Calculated properties

HISS run on rutile (titanium dioxide), Mn atom occupying a Ti lattice site, total magnetic moment 4 μB for q = +1 and 3 μB for q = 0 (remark: the same atoms are lower as another defect; depends on the cell's size; the host also self-traps holes; such values missed their lab check) finished: vertical photoionization energy (hole release from charge +1) = 2.16 eV
HISS run on monoclinic hafnia, Mg atom occupying a Hf lattice site paired with a Ti atom occupying a Hf lattice site, spin magnetic moments of 0 and 1 μB in charge states 0 and -1, respectively, metastable in charge state 0 (remark: may be a broken-symmetry spin state; one charge is never the lowest (negative U); the host also self-traps holes; such values missed their lab check) finished: vertical photoionization energy (hole release from charge 0) = 2.55 eV
HISS run on α-aluminum oxide (space group R-3c, rhombohedral), Zn atom occupying an Al lattice site paired with a H interstitial, spin magnetic moments of 0 and 1 μB in charge states 0 and -1, respectively, metastable in charge state 0 (remark: one charge is never the lowest (negative U); such values missed their lab check) finished: vertical photoionization energy (electron release from charge -1) = 6.92 eV, vertical emission energy if radiative (hole capture at charge -1) = 2.53 eV
r2SCAN run on β-gallium(III) oxide, Hf atom occupying a Ga lattice site paired with a Ga vacancy, Ga sites with 4 O ligands, mean bond length 1.84 Å, and 4 O ligands, mean bond length 1.84 Å, net spin moment 2 μB when the charge is 0 and 1 μB when it is -1 (remark: it has rearranged away from the named sites; one charge is never the lowest (negative U); the host also self-traps holes; such energies were too low in their lab check) finished: vertical photoionization energy (hole release from charge 0) = 1.86 eV
HISS run on wurtzite ZnO (space group P63mc), Fe on Zn's site, net spin 5 μB at charge +1 and 4 μB at charge 0 (remark: such values missed their lab check) finished: vertical photoionization energy (electron release from charge 0) = 1.88 eV, vertical emission energy if radiative (hole capture at charge 0) = 1.58 eV
HISS run on monoclinic ZrO2 (space group P21/c), Cd on Zr's site, net spin 2 μB at charge +2 and 1 μB at charge +1 (remark: the same atoms are lower as another defect; the host also self-traps holes; such values missed their lab check) finished: vertical photoionization energy (hole release from charge +2) = 2.35 eV
r2SCAN run on wurtzite GaN (space group P63mc), As on N's site next to a vacancy of N, net spin 1 μB at charge 0 and 0 μB at charge -1 (remark: such energies were too low in their lab check) finished: vertical photoionization energy (electron release from charge -1) = 0.77 eV, vertical emission energy if radiative (hole capture at charge -1) = 1.59 eV
r2SCAN run on HfZrO4 (HZO) (space group Pc, monoclinic), La atom occupying a Zr lattice site paired with an O vacancy, 1Hf+2Zr-coordinated O site (mean 2.11 Å), net spin polarization 1 μB in the 0 charge state and 0 μB in the -1 charge state (remark: such energies were too low in their lab check) finished: vertical photoionization energy (electron release from charge -1) = 1.44 eV
DD-r²SCAN run on wurtzite AlN (space group P63mc), Mg on Al's site next to interstitial H, net spin 0 μB at charge 0 and 1 μB at charge -1, in a metastable form at charge -1 (remark: one charge is never the lowest (negative U); such values missed their lab check) finished: vertical photoionization energy (electron release from charge -1) = 4.96 eV, vertical emission energy if radiative (hole capture at charge -1) = 1.69 eV